First-principles data

## DyBiBr6 (space group C2)
HSE06 results
remark: 4f levels left out
computed least direct gap: 4.44 eV

## C31H41ClCuN5O (space group P1)
HSE06 results
computed least direct gap: 3.10 eV
computed band gap with spin-orbit coupling: 3.05 eV

## MgCoMnF6 (space group P-31c)
HSE06 results
computed least direct gap: 4.95 eV

## CoMn3(PO4)4 (space group Pm)
HSE06 results
computed least direct gap: 2.30 eV

## Ca2AlRhO5 (space group Cmc2_1)
HSE06 results
computed least direct gap: 3.52 eV
computed band gap with spin-orbit coupling: 3.44 eV

## Ca5Ta4O15 (space group P-3m1)
HSE06 results
computed least direct gap: 4.59 eV
computed band gap with spin-orbit coupling: 4.43 eV
computed least direct gap with spin-orbit coupling: 4.48 eV

## CsKMg2Bi2 (space group P4mm)
r²SCAN+rVV10 results
computed least direct gap: 0.93 eV
computed band gap with spin-orbit coupling: 0.29 eV

## CoAuO2 (space group R-3m)
HSE06 results
computed least direct gap: 2.36 eV
computed band gap with spin-orbit coupling: 1.24 eV
computed least direct gap with spin-orbit coupling: 2.23 eV

## ScAlTeO6 (space group P-31c)
GW (G₀W₀@r²SCAN) results
computed least direct gap: 6.41 eV
quasiparticle weight at valence top: 0.78
quasiparticle weight at conduction bottom: 0.81
computed band gap with spin-orbit coupling: 6.32 eV
computed least direct gap with spin-orbit coupling: 6.42 eV

## CsRb2InP2 (space group Ibam)
HSE06 results
computed least direct gap: 1.30 eV
computed band gap with spin-orbit coupling: 1.30 eV

## P4O3S6 (space group P2_1/m)
HSE06 results
computed least direct gap: 4.13 eV
computed band gap with spin-orbit coupling: 4.13 eV

## Gd6TeO12 (space group R-3)
HSE06 results
computed least direct gap: 4.61 eV
computed band gap with spin-orbit coupling: 4.46 eV

## CeHg2F8 (space group I-42m)
HSE06 results
computed least direct gap: 3.71 eV
computed band gap with spin-orbit coupling: 3.42 eV
computed least direct gap with spin-orbit coupling: 3.44 eV

## Ba2ZnO3 (space group C2/c)
HSE06 results
computed least direct gap: 4.43 eV
computed band gap with spin-orbit coupling: 4.41 eV

## Pb2RuCl8 (space group C2/m)
HSE06 results
computed least direct gap: 1.90 eV

## Sm3Fe5O12 garnet
HSE06 results
remark: 4f levels left out
computed least direct gap: 3.31 eV

## SrZnBe2F8 (space group C2/m)
HSE06 results
computed least direct gap: 8.71 eV
computed band gap with spin-orbit coupling: 8.50 eV

## CsAgBr6 (space group P-1)
HSE06 results
computed least direct gap: 1.03 eV
computed band gap with spin-orbit coupling: 0.85 eV

## Ag2SiS3 (space group Cmc2_1)
GW (G₀W₀@r²SCAN) results
computed least direct gap: 2.92 eV
quasiparticle weight at valence top: 0.77
quasiparticle weight at conduction bottom: 0.80
computed band gap with spin-orbit coupling: 2.47 eV
computed least direct gap with spin-orbit coupling: 2.88 eV

## C14H8N2O8 (space group P-1)
HSE06 results
computed least direct gap: 3.57 eV
computed band gap with spin-orbit coupling: 3.53 eV

## CaMg2AsN (space group P4/mmm)
r2SCAN results
computed least direct gap: 0.46 eV

## VOF3 (space group P2_1/c)
HSE06 results
computed least direct gap: 5.43 eV
computed band gap with spin-orbit coupling: 5.40 eV

## Ac2IrO6 (space group P21/c)
r2SCAN results
computed least direct gap: 0.88 eV
computed band gap with spin-orbit coupling: 0.72 eV

## BaCd2Sb2 (space group P-3m1)
HSE06 results
computed least direct gap: 0.55 eV
computed band gap with spin-orbit coupling: 0.29 eV
computed least direct gap with spin-orbit coupling: 0.32 eV

## PbPu(HF2)2F4 (space group C2/m)
HSE06 results
computed least direct gap: 3.27 eV

## Ba2MgO3 (space group C2/c)
HSE06 results
computed least direct gap: 5.08 eV
computed band gap with spin-orbit coupling: 5.07 eV

## Fr2PbI2Cl2 (space group I4/mmm)
HSE06 results
computed least direct gap: 3.13 eV
computed band gap with spin-orbit coupling: 2.21 eV
computed least direct gap with spin-orbit coupling: 2.21 eV

## Sr2CaSe3 (space group P-3m1)
HSE06 results
computed least direct gap: 3.77 eV
computed band gap with spin-orbit coupling: 2.86 eV
computed least direct gap with spin-orbit coupling: 3.64 eV

## Na5BrCl4 (space group R-3m)
HSE06 results
computed least direct gap: 5.53 eV
computed band gap with spin-orbit coupling: 5.34 eV
computed least direct gap with spin-orbit coupling: 5.34 eV

## Li4VN3 (space group Ibca)
HSE06 results
computed least direct gap: 3.15 eV
computed band gap with spin-orbit coupling: 3.06 eV

## BaCd2AsP (space group P3m1)
r²SCAN+rVV10 results
computed least direct gap: 0.91 eV

## Cs2(AsF6)Cl (space group R-3m)
r2SCAN results
computed least direct gap: 4.11 eV